DFT results

spinel cadmium aluminate, (100) surface plane by r²SCAN -> E_vac − E_VBM 5.69 eV
Ca7N6Si (Pbcn, #60), (112) surface plane by r²SCAN -> E_vac − E_VBM 2.19 eV
α-arsenic tritelluride, (100) surface plane by r²SCAN+rVV10 -> E_vac − E_VBM 4.88 eV
CdIn2GeN4 (I-42m), (102) surface by r²SCAN+rVV10 -> E_vac − E_VBM 5.41 eV
F7KSc2 (Cmmm, #65), (110) surface plane by r²SCAN -> E_vac − E_VBM 9.03 eV
βII-lithium zinc silicate, (010) surface plane by r²SCAN+U -> E_vac − E_VBM 6.16 eV
Dy2O3 (Ia-3), (111) surface by r²SCAN+rVV10 (remark: 4f levels left out) -> E_vac − E_VBM 5.73 eV
nitronium tetranitratoaurate (Au(NO2)(NO3)4) (P2_1/c, #14), (001) surface plane by r²SCAN -> E_vac − E_VBM 8.19 eV
Mn5O8 (C2/m), (100) surface by r²SCAN+U -> E_vac − E_VBM 4.75 eV
Bi2OSe2 (C2/m, #12), (100) surface plane by r²SCAN+rVV10 -> E_vac − E_VBM 5.29 eV
InS3Sn (P-31m, #162), (0001) surface plane by r²SCAN+rVV10 -> E_vac − E_VBM 6.01 eV
CsLaZnTe3 (Cmcm), (010) surface by r²SCAN -> E_vac − E_VBM 3.36 eV
α-quartz beryllium fluoride, (10-11) surface plane by r²SCAN -> E_vac − E_VBM 9.35 eV
MnO6Sn2 (P4_2/mnm, #136), (110) surface plane by r²SCAN+U -> E_vac − E_VBM 7.56 eV
germanium ditelluride (GeTe2) (P2_1/c, #14), (001) surface plane by r²SCAN+rVV10 -> E_vac − E_VBM 5.25 eV
cadmium selenite (CdSeO3) (Pnma, #62), (001) surface plane by r²SCAN+rVV10 -> E_vac − E_VBM 6.91 eV
Mg2SnGeN4 (Pmn21), (010) surface by r²SCAN -> E_vac − E_VBM 4.86 eV
B2BaO6Zn2 (P2_12_12_1, #19), (010) surface plane by r²SCAN -> E_vac − E_VBM 5.51 eV
Rb2Te2 (Pbam, #55), (010) surface plane by r²SCAN -> E_vac − E_VBM 3.00 eV
CeGaSbO6 (P312), (2-1-12) surface by r²SCAN -> E_vac − E_VBM 6.92 eV
As2Se2Te (C2/m, #12), (201) surface plane by r²SCAN+rVV10 -> E_vac − E_VBM 5.29 eV
LaNiO6RuSr (Pc, #7), (010) surface plane by r²SCAN -> E_vac − E_VBM 5.19 eV
BaMn2P2 (I4/mmm), (001) surface by r²SCAN -> E_vac − E_VBM 1.17 eV
CaHgP4Sn2 (I-4, #82), (100) surface plane by r²SCAN+rVV10 -> E_vac − E_VBM 4.96 eV